First-principles data

tetragonal Al<sub>5</sub>Mo<sub>3</sub> (P4/mmm) by EAM (force field) → volume 17 Å³/atom
monoclinic V<sub>5</sub>LaSr<sub>4</sub>O<sub>15</sub> (C2/m) by PBE+U → volume 12 Å³/atom